Simulation summary

formula  space group  case  theory  remark  result  experiment
Ag1 Ga1 Sr1 Zn1  R3m, #160  -  HISS  -  density of states within about 0.2 eV of the Fermi energy 0.399 states/eV per atom; average electron speed at the Fermi level 6.764 10⁵ m/s  -
N (elemental nitrogen)  Immm, #71  -  HSE06+D3  -  mass per unit volume 1.093 g/cm³; mean nearest-neighbour (NN) spacing 1.102 angstrom; shortest interatomic distance involving N 1.102 angstrom  N (solid): density 1.03 g/cm³ (frozen solid)
ZnO (zinc monoxide)  P63mc, #186  -0.5% equibiaxial strain in (11-20)  HSE06  -  calculated lowest direct bandgap 2.406 eV; energy difference ΔE with respect to the unstrained lattice 0.375 meV per atom; direction-averaged in-plane stress σ_ip (positive for tension) -0.997 GPa  unstrained ZnO (wurtzite, P63mc): band gap 3.2 eV
Be1 Ge1 Hg1 Se4  I-4, #82  -  PBEsol  doubtful  static dielectric constant 14.1  -